Simulation summary

At the PBEsol on HSE06 geometries level, a complex of a Sc substitutional on Zr and a Cl substitutional on O in m-ZrO2 (charge +1, spin 1/2, on the O site with 3 Zr at a mean 2.09 Å, about C1 symmetry, nucleus: Zr with 7 O at 2.04 to 2.27 Å, 2.18 Å from the atom with the most spin) (remark: this charge is never the stable one; the isotropic part is numerically unsure by about 3 MHz; the isotropic part lacks core polarization) shows a ⁹¹Zr isotropic hyperfine coupling constant of 5.60 MHz.

At the hybrid DFT (HSE06) level, interstitial F in amorphous In-Ga oxide (In:Ga = 3:1) (at a site where it rests at charge -1 as a fluoride ion, with F bonded to Ga at 1.98 Å, In at 2.24 Å, Fermi level at the conduction band minimum, against ½F2) (remark: a learned potential made the glass; not checked against measurements; one site in one model; includes a lasting rearrangement of the glass) shows an E^f (q = -1) of -2.60 eV.

At the RPBE//rev-vdW-DF2 level, H* on Rh(111) precovered with 1.9 hfac/nm² (1.57 nm² cell, hfac: hexafluoroacetylacetonate) (remark: the same calculation in rev-vdW-DF2 missed its lab check on clean surfaces) shows a reaction energy of formation from gaseous H2 of -0.27 eV.

At the LC-ωPBE-D3(BJ)/SMD//B3LYP-D4 level, the aqueous cleavage of the Si-O bond of SiF3-OSi(OH)3 (a cluster model of SiO2) by H3PO4 (1 further explicit water, etchant at 1 mol/L, associative path) (remark: this method missed its lab check) shows a Gibbs energy of activation at 25 °C taken as the largest increase from the reactants or any preceding minimum of 44.7 kJ/mol and a log₁₀(k_TST/s⁻¹) per bond (25 °C, [etchant] = 1 M) of 5.0.

According to DFT (r2SCAN), Be-substituted SiGe (F-43m, 3.12% Be occupancy on the Si site, 7.3×10²⁰ cm⁻³) (ordered alloy, periodic array of neutral dopants, at the undoped r2SCAN lattice, no spin-orbit coupling) (remark: not checked against measurements) has a rigid-band EV − EF of the undoped host at the same hole density of 0.451 eV and a density of states at the Fermi energy for a rigid-band model of the pristine host with equal hole density of 5.5e+21 per eV per cm³.

At the DFT (LDA) level, a 6-layer WS2 film with layer sequence AbA BcB AbA BcB CaC BcB (anion sites in capitals, lettered from the bottom) (sites lettered from the bottom, anions in capitals) (remark: not checked against measurements) shows an interlayer distance between the facing atomic planes of layers 1 and 2 from the bottom of 2.934 angstrom, an interlayer distance between the facing atomic planes of layers 2 and 3 from the bottom of 2.942 angstrom, an interlayer distance between the facing atomic planes of layers 3 and 4 from the bottom of 2.944 angstrom, an interlayer distance between the facing atomic planes of layers 4 and 5 from the bottom of 2.941 angstrom and an interlayer distance between the facing atomic planes of layers 5 and 6 from the bottom of 2.934 angstrom.

According to hybrid DFT (HSE06), an Al interstitial in cubic ZnS (remark: a lower state may be missing; the guest may have taken a host atom's site; the host's gap may be too narrow; this method missed its lab check) has an E(−/+) - E_VBM of 3.24 eV and an E_CBM - E(−/+) of 0.13 eV.

At the r²SCAN+rVV10 level, the ligand transfer F* + SOCl2 → Cl* + SOFCl, which hands Cl to a top In atom (originally bonded to 3 O and 3 F) on fluorinated bixbyite In2O3(111), with 3.4 F per nm² (1.78 nm² cell) (remark: the reagent may bind far more strongly at the surface's O) shows a zero-point correction to the activation barrier from the adsorbed state of 0.00 eV and a ZPE correction to the adsorption energy before reaction of 0.03 eV.

According to harmonic transition-state theory on optB88-vdW//rev-vdW-DF2, SiFCH3* → SiCH3* + F* on Pt(111) (remark: the same calculation in rev-vdW-DF2 missed its lab check on barriers) has a lg(k_fwd/s⁻¹) at 200 °C of -3.7, a lg(k_fwd/s⁻¹) at 300 °C of -0.7, a lg(k_fwd/s⁻¹) at 400 °C of 1.5 and a log10(k_rev/s⁻¹) at 300 °C, per site at unit coverages of 13.1.

According to rev-vdW-DF2, SiF3 adsorbed on the Si-terminated Mo3Si(110) surface pre-covered by 14.8 F nm⁻² (1.35 nm² cell) (remark: this method missed its lab check on clean surfaces; the surface itself rearranges; the layer rearranges into a higher form than its reference, and a lower one may exist; the layer has a lower arrangement that the search missed; may include a further rebuilding of the surface) has a ΔEf (vs. HF(g), SiH4(g), H2(g)) of -3.65 eV and a change in adsorption energy relative to the clean surface (positive = weaker binding) of 0.95 eV.

According to r²SCAN+rVV10, ZrCl4 adsorbed on hydroxylated tetragonal SrTiO3(001), SrO-ended, with 3.3 OH that bridge two Sr and 3.3 lattice OH per nm² (coverage 0.83 per nm², intact) (remark: not checked against measurements; the real surface's reconstruction is left out; the surface is metastable, as it has a lower form; a bond of the surface opens) has an electronic adsorption energy ΔE_ads, exothermic negative of -4.11 eV.

According to optB86b-vdW on r²SCAN geometries, vacancy-mediated Sb diffusion in Ni2Si (Pnma) (starting from Sb on Ni's site and a vacancy of Ni, whose lowest pair has Sb moved to Si's site, axes b < a < c) (remark: not checked against measurements; the host rearranges differently round the pair and the lone vacancy) has a solute–vacancy binding enthalpy at 0 K (positive when the pair is bound) of 0.68 eV.

According to DFT (r2SCAN), an O atom (bonded to 3 In and 1 Ga; 2.87 Å from the defect) at an O vacancy holding one H (charge -1; as H on metal; the missing O was bonded to 3 In and 1 Ga; nearest metals In at 1.9 Å, Ga at 2.1 Å, In at 2.1 Å, In at 2.6 Å and In at 3.3 Å) in a-In-Ga-O (cation ratio In:Ga = 2:1) (remark: not checked against measurements; a learned potential made the glass; the structure isn't a minimum in HSE06; it may ionize in a larger cell; metals trap two of the electrons, and in HSE06 such forms are almost never as stable as charge +1; without the cell's charged background, about 0.2 eV higher per unit of positive charge; with the core hole its sign may differ) has an initial-state O 1s binding energy relative to the average for oxygen in the defect-free film of -0.01 eV and an initial-state O 1s core-level binding energy shift relative to the same atom in the defect-free structure of -0.39 eV.

At the r²SCAN molecular dynamics level, a recoil event initiated on the molybdenum sublattice of MoS2 (2H polytype, bonded to 6 S, 150-atom cell at 0 K, at r2SCAN+rVV10's lattice, kicked about 3° off [-1010], 38° from pointing at a bonded neighbour, on a line that passes 1.5 Å from the S atom 1.9 Å ahead) (remark: not checked against measurements; may depend on what counts as a vacant site) shows a displacement threshold energy Ed for creating a Frenkel pair of any atom of 49.1 eV.

According to DFT (r2SCAN), Cr migration by the interstitial mechanism in Ta2N (P-31m) has a net Bader charge of the Cr atom in the transition state of -0.10 e, a transition-state chromium magnetic moment of 0 Bohr magnetons, a relaxation volume at the saddle point of 13.8 Å3, a nearest chromium-tantalum distance at the transition state of 2.09 angstrom and a nearest chromium-nitrogen distance at the transition state of 2.24 angstrom.

At the B3LYP-D4/C-PCM with 12 explicit outer waters level, [Ca(SO4)(OH)(H2O)5]− in water (pentagonal bipyramidal, singlet, ligand bound by 1 sulfuryl O; ligand, in any protonation state: sulfate) shows a mean Ca–O_sulfuryl distance of 2.404 angstrom, a mean calcium–oxygen distance for coordinated OH⁻ of 2.328 angstrom, an average calcium–water bond length of 2.471 angstrom, a number of H-bonds donated to outer-shell waters of 7 and a number of solute–outer water hydrogen bonds with the solute as acceptor of 7.

At the rev-vdW-DF2 level, O3 adsorbate on the clean (110) surface of copper (coverage 0.93 per nm², reacted: split into 3 × O (on Cu), 2 O-O bonds opened) (remark: the same calculation in r2SCAN+rVV10 missed its lab check; other products may be lower) shows an E_ads for reactive adsorption from the gas phase (negative if exothermic) of -6.74 eV.

According to r²SCAN molecular dynamics, one impact of a neutral 50 eV Ar atom on β-Si3N4(0001) with 6.0 F and 6.0 NH per nm² (incident along the normal, on a line that passes 0.15 Å from H 0.7 Å above the top and 0.52 Å from N 0.2 Å below the top, slab at 0 K, depths below the host's highest atom, negative above it) (remark: one trajectory, not a mean) has an instantaneous slab kinetic energy (t = 253.4 fs) of 9.35 eV and an instantaneous slab kinetic energy (t = 335 fs) of 6.31 eV.

At the HSE06 ΔSCF on r²SCAN+rVV10 geometries level, a Si atom (in Cl5Si2; bonded to 3 Cl and Si) of reacted Si2Cl6 (split into Cl5Si2 (on P) and Cl (on In)) on bare InP(110) (coverage 0.68 per nm²) (remark: not checked against measurements; other products may be lower) shows a Si 2p3/2 BE shift (reference: Si attached to Si and 3 Cl in Si2Cl6 vapor) of -1.29 eV.

According to hybrid DFT (HSE06), a complex of Te at a substitutional site and Sb at a substitutional site in diamond cubic Si (Fd-3m) (net spin 0 μB at charge +1 and 1 μB at charge 0) (remark: it has rearranged away from the named sites; depends on the cell's size; such energies were too low in their lab check) has a vertical absorption energy for exciting an electron from the defect at charge 0 to the conduction band of 0.11 eV, a vertical transition energy for radiative hole capture, initial charge state 0 of 1.03 eV and a vertical optical transition energy for hole ionization at q = +1 of 1.09 eV.

According to DD-PBE0 on HSE06 geometries, a complex of a Zr substitutional on Hf and a Ba substitutional on Hf in monoclinic HfO2 (P21/c) (charge -1, spin 1/2, about C1 symmetry, nucleus: Zr with 7 O at 1.93 to 2.28 Å, part of the defect, 4.68 Å from the atom with the most spin) (remark: this charge is never the stable one; the isotropic part lacks core polarization) has a ⁹¹Zr anisotropic hyperfine coupling constant b (A∥ = a + 2b) of -0.08 MHz.

At the ωB97M-V//ωB97X-D3(BJ) level, the gas-phase dissociative ionization e⁻ + WO2(NEt2)2 → WO(NEt2)2⁺ + O + 2 e⁻ (remark: not checked against measurements) shows a 0 K thermochemical limit for the reaction of 13.27 eV.

According to PBE0-D3(BJ)/SMD//B3LYP-D4 with no outer waters, the aqueous half-reaction [WOF3(OH)(H2O)]⁻ + H⁺ + e⁻ ⇌ [WF3(OH)2(H2O)]⁻ (remark: the same calculation in ωB97M-V/SMD missed its lab check; the method's mean absolute error on like measurements is 0.38 V; a species may have a lower form) has a standard reduction potential on the SHE scale of -1.06 V.

At the ωB97X-D3(BJ) level, the formation of RhH(SH)Cl(CO) from RhCl(CO) and H2S by gas-phase oxidative addition shows a S(TS) − S(separated reactants) at 298 K and 1 bar on the singlet spin surface of -143.6 J/(mol K) and a ΔZPE‡ (singlet, relative to separated reactants) of 4.2 kJ/mol.

According to DFT-PBEsol, the band of the O-H stretch of OH bonded to Hf (the lower in wavenumber of 2 such; one mode per cell) at the reacting site after the step O-H* + O-Hf(OH)3* → (O)2Hf(OH)2* + H2O (earlier: HfCl4 binds at O-H and loses Cl as HCl, then H2O replaces the grafted group's Cl with OH, releasing HCl (three times)) on a-SiO2 (4.1 OH/nm²) (1.5 nm² cell) (remark: such values missed their lab check in r2SCAN+rVV10; one small patch, and a learned potential made the glass; the product may have lower forms) has a harmonic frequency of 3729 cm^-1.

At the one-shot HSE06 on r²SCAN+rVV10 orbitals and geometries level, a free-standing ZrO2 slab (parent phase: monoclinic P21/c, orientation: (001), cation layers: 6) (2×1 cell, bare, doped with 2 La for Zr and 1 O vacancy per 54 Å² cell, dopants in the middle layers) (remark: not checked against measurements; the doped film is only metastable; the k-mesh can miss a band edge) shows an ionisation energy on the higher-vacuum-level side of 8.90 eV, a depth of the valence band maximum below the lower of the two surface vacuum levels of 8.53 eV, a depth of the conduction band minimum below the higher of the two surface vacuum levels of 3.73 eV, an electron affinity of the surface with the lower vacuum level of 3.36 eV and a calculated energy gap (counting any surface states) of 5.17 eV.

At the DFT (r2SCAN) level, a Zn atom (bonded to 3 O and 1 H; to 3 O without the defect; 1.70 Å from the defect) at an O vacancy holding one H (charge +1; as H on metal; the missing O was bonded to 1 In and 3 Zn; nearest metals Zn at 1.9 Å, Zn at 2.0 Å, In at 2.3 Å, Zn at 2.6 Å and Zn at 3.4 Å) in a-In-Zn-O (cation ratio In:Zn = 1:2) (remark: not checked against measurements; a learned potential made the glass; without the cell's charged background, about 0.2 eV higher per unit of positive charge; with the core hole its sign may differ) shows an initial-state Zn 1s binding energy relative to the average for zinc in the defect-free film of 0.71 eV and an initial-state Zn 1s core-level binding energy shift relative to the same atom in the defect-free structure of 0.04 eV.

According to r²SCAN-D4//ωB97X-D3(BJ), the initial complex formed between BCl3 and (CH3)3CNH2 in the gas phase before protolytic cleavage to BCl2NHC(CH3)3 and HCl (singlet) (remark: not checked against measurements) has a relative enthalpy at 298 K (vs. separated reactants) of -105.7 kJ/mol.

According to PBEsol on r²SCAN geometries, an extra Ga atom in amorphous La2O3 (charge +3, Fermi level at mid-gap, mean over cells' lowest sites) (remark: not checked against measurements; a learned potential made the glass; the glass settled further in some cells; this method may prefer other sites) has a solution energy with bulk gallium as the reference state of -1.67 eV and a dissolution energy with respect to a free Ga atom of -4.73 eV.

According to a mean-field microkinetic model on RPBE//rev-vdW-DF2 (worse than guessing on published processes), the three-step CpMo(CO)2(NO)–O2–H2 sequence for thermal ALD of Mo on Mo(111) (doses: 10 Pa for 2 s then 100 Pa for 10 s then 100 Pa for 10 s, with 5 s purges) (remark: this model missed its lab check; the precursor already loosens a ligand as it lands; the model has no sink for the precursor's carbon, so any that stays limits growth; saturation is unsure, as dense layers rebuild the surface; no growth of Mo, with solid Mo4O11 favoured; that may be false, as this functional puts deposition too far uphill) has a net Mo growth per cycle at 100 °C of 0.00 atoms/nm² and a net Mo growth per cycle at 200 °C of 0.00 atoms/nm².

At the DD-r²SCAN level, Li on Mg's site in MgO (Fm-3m) (net spin 1 μB at charge 0 and 0 μB at charge -1) (remark: such values missed their lab check) shows an energy of the effective phonon mode at charge 0, 1D configuration coordinate for the 0/-1 transition of 60 meV, a Franck–Condon shift dFC in charge state -1, from the geometry of charge state 0 of 1.54 eV, a Huang–Rhys factor for lattice relaxation after the charge-state change 0 → -1, evaluated in charge state -1 of 22, an energy of the effective phonon mode at charge -1, 1D configuration coordinate for the 0/-1 transition of 65 meV and an emission FWHM at 0 K for electron capture in charge state 0 of 0.77 eV.

According to ωB97M-V//r²SCAN+rVV10, AlN(0001) with OH on three of every four top Al atoms and H2O on the fourth, with adsorbed ZrCl4 (coverage 1.00 per nm², intact) (remark: not checked against measurements; partly dissociated, with a bond stretched by over 18%; the slab has an unscreened polarization field; the surface is metastable, as it has a lower form; a bond of the surface opens) has an electronic adsorption energy ΔE_ads, exothermic negative of -2.30 eV.